DFT results

CV₂ [No. 164] by MS-B86bl => density of states within about 0.2 eV of the Fermi energy 0.431 states/eV per atom
Mn₃Pb [No. 225], on the lattice of Mn3Ge by hybrid DFT (HSE06) => density of states within about 0.2 eV of the Fermi energy 0.527 states/eV per atom, spin polarisation of the electronic states near the Fermi level -61.45 %, highest spin magnetic moment among all atomic sites 4.227 μB
LaAgNiZn [No. 160] by DFT (r2SCAN) => density of states within about 0.2 eV of the Fermi energy 0.610 states/eV per atom, mean Fermi velocity ⟨vF⟩ 4.362 10⁵ m/s, direction-averaged ωp 4.462 eV, Drude ħω_p (ab-plane component) 4.987 eV, Drude plasma energy ħω_p along the c axis 3.160 eV, mean ρ0 × λ over crystal directions 13.71 10⁻¹⁶ Ω m²
Sr₂AuCu [No. 160] by vdW-DF3-opt1 => density of states within about 0.2 eV of the Fermi energy 0.571 states/eV per atom
Ir2MnGa [P4/mmm], on the lattice of Ir2ZnGa by DFT (r2SCAN) => density of states within about 0.2 eV of the Fermi energy 0.522 states/eV per atom, mean Fermi velocity ⟨vF⟩ 3.773 10⁵ m/s, spin polarisation of the electronic states near the Fermi level 78.46 %, highest spin magnetic moment among all atomic sites 3.862 μB
InLaYAl [No. 216] by hybrid DFT (HSE06) => density of states within about 0.2 eV of the Fermi energy 0.344 states/eV per atom, mean Fermi velocity ⟨vF⟩ 5.642 10⁵ m/s
hcp indium by r2SCAN+rVV10 => density of states within about 0.2 eV of the Fermi energy 0.458 states/eV per atom, mean Fermi velocity ⟨vF⟩ 14.32 10⁵ m/s
Mg2CoPtCu4 [I4/mmm] by DFT-PBEsol (remark: not the ground state) => density of states within about 0.2 eV of the Fermi energy 0.507 states/eV per atom, spin polarisation of the electronic states near the Fermi level -57.22 %, polycrystalline shear modulus in the Voigt-Reuss-Hill approximation 62.63 GPa, Young's modulus (Voigt–Reuss–Hill average) 163.2 GPa, elastic constant C11 221.3 GPa, elastic constant C12 63.90 GPa
Ca2Pd3Ga [R-3m] by DFT (r2SCAN) => density of states within about 0.2 eV of the Fermi energy 0.397 states/eV per atom, direction-averaged ωp 4.567 eV, Drude ħω_p (ab-plane component) 3.874 eV, Drude plasma energy ħω_p along the c axis 5.706 eV, mean ρ0 × λ over crystal directions 15.20 10⁻¹⁶ Ω m², ab-plane ρ × λ 19.88 10⁻¹⁶ Ω m²
PdIn [No. 194] by hybrid DFT (HSE06) => density of states within about 0.2 eV of the Fermi energy 0.310 states/eV per atom, mean Fermi velocity ⟨vF⟩ 10.35 10⁵ m/s
HfTiPtSe6 [P3m1] by DFT (LDA) => density of states within about 0.2 eV of the Fermi energy 0.212 states/eV per atom
Ta₂Al [No. 194] by DFT (LDA) => density of states within about 0.2 eV of the Fermi energy 0.652 states/eV per atom
MoSi2-type Au2Al [I4/mmm], -0.5% biaxial strain in the (001) plane by SOGGA => density of states within about 0.2 eV of the Fermi energy 0.234 states/eV per atom, mean Fermi velocity ⟨vF⟩ 11.52 10⁵ m/s, E_strained − E_unstrained 0.448 meV/atom, average in-plane stress (tensile positive) -0.858 GPa
TaZr₂W₃C₃ [No. 156] by DFT (r2SCAN) => density of states within about 0.2 eV of the Fermi energy 0.412 states/eV per atom
TaNi₂ [No. 191], on the lattice of MoNi2 by DFT-PBEsol => density of states within about 0.2 eV of the Fermi energy 1.126 states/eV per atom, mean Fermi velocity ⟨vF⟩ 3.738 10⁵ m/s, highest spin magnetic moment among all atomic sites 0.000 μB
YTiNi4Ga2 [P-6m2] by HISS+SOC => density of states within about 0.2 eV of the Fermi energy 0.563 states/eV per atom